IrF6 (Im-3m): theory against experiment

Formation energy
- calculated, DFT (PBE): -1.496 eV/atom
- expt.: -580 kJ/mol, or -0.859 eV/atom (formation enthalpy, cubic)